Simulation summary

Crystal & Space group & System & Theory & Net moment [μB per atom] \\
\hline
MnSiN2 & P63/mmc & on the lattice of MnCN2 & HSE & 1.08 \\
L12 Fe3Ga & Pm-3m & +2% uniaxial strain along [110] & SCAN & 1.82 \\